Computed values

Within CCSD(T)//ωB97X-D3(BJ), the gas-phase dissociative ionization e⁻ + WHCl2 → WHCl⁺ + Cl + 2 e⁻ (remark: not checked against measurements) is found to have a 0 K thermochemical threshold energy of 12.65 eV.